Computed values

Within PBEsol, SrLaGaO4 in I4mm (+1.5% biaxial strain in the (110) plane) is found to have a (110) out-of-plane strain of -1.206 %.
Within PBEsol, cristobalite-type GeO$_{2}$ in P4$_{1}$2$_{1}$2, tetragonal (+1.6% (110) biaxial strain) is found to have a (110) out-of-plane strain of -0.956 %.
RuNiAl$_{2}$ intermetallic in P4/mmm, tetragonal (-1% (110) biaxial strain) was studied in PBEsol, where its (110) out-of-plane strain equals 0.610 %.
AlB3N4 in P-4m2 (-1.5% biaxial strain in the (110) plane) was studied in r2SCAN, where its (110) out-of-plane strain equals 0.956 %.
Within PBEsol, titanium nickel silicide (TiNiSi$_{2}$) in P4/mmm, tetragonal (-0.75% (110) biaxial strain) is found to have a (110) out-of-plane strain of 0.587 %.
Within PBE, tetragonal ordered SnS0.2Se0.2Te0.6 in I4mm (+1% biaxial strain in the (110) plane) is found to have a (110) out-of-plane strain of -0.113 %.
barium ruthenium niobium oxide (Ba$_{2}$RuNbO$_{6}$) in P4/mmm, tetragonal (-1.5% (110) biaxial strain) was studied in PBEsol, where its (110) out-of-plane strain equals 1.123 %.
Within PBE, lithium nickel oxide (LiNiO$_{2}$) in P4/mmm, tetragonal (-0.75% (110) biaxial strain) (remark: doubtful) is found to have a (110) out-of-plane strain of 0.703 %.